DFT results

r2SCAN predicts that the scandium copper germanide ScCuGe (R3m) has a volume of 16.5 Å³ per atom.